First-principles data

crystal, space group, method, result
orthorhombic K4P3, "Cmcm, orthorhombic", r²SCAN+rVV10, unscreened Drude plasma frequency ħω_p 1.39 eV; lowest of the three principal unscreened plasma energies 0.34 eV; energy of the lowest-lying plasmon 1.08 eV; interband absorption edge 2.87 eV; width of the transparency window above the plasmon 1.79 eV; total solar absorptance of an opaque surface 78 %
hexagonal BaVS3, "P6_3/mmc, hexagonal", r2SCAN meta-GGA, unscreened Drude plasma frequency ħω_p 1.69 eV; lowest of the three principal unscreened plasma energies 0.92 eV; energy of the lowest-lying plasmon 9.83 eV; total solar absorptance of an opaque surface 72 %; visible light transmittance of a 10 nm film 59 %; spectral width of the indefinite-permittivity range 0.00 eV
tetragonal ErNi4As2, "P4_2/mnm, tetragonal", r2SCAN meta-GGA, unscreened Drude plasma frequency ħω_p 2.97 eV; lowest of the three principal unscreened plasma energies 2.56 eV; energy of the lowest-lying plasmon 18.94 eV; negative of the ratio of the real to the imaginary part of the permittivity at 633 nm 0.15; total solar absorptance of an opaque surface 43 %; visible light transmittance of a 10 nm film 34 %
Sr2Au4Zn3Si, P-4m2, r2SCAN meta-GGA, unscreened Drude plasma frequency ħω_p 4.30 eV; lowest of the three principal unscreened plasma energies 2.97 eV; energy of the lowest-lying plasmon 8.87 eV; negative of the ratio of the real to the imaginary part of the permittivity at 633 nm 0.52; total solar absorptance of an opaque surface 30 %; visible light transmittance of a 10 nm film 23 %